H in the Ni matrix (T = 550 K)
functional: DFT (r2SCAN)
free energy of segregation to grain boundaries: -0.285 eV
segregation energy at the deepest site: -0.306 eV
volume added per dissolved atom: 2.160 Å³

P3121 Te(10-10) on I41/amd HfSiO4(100)
functional: r2SCAN+rVV10 with HSE06 band edges
valence offset (film less substrate): 3.59 eV
conduction offset (film less substrate): -3.29 eV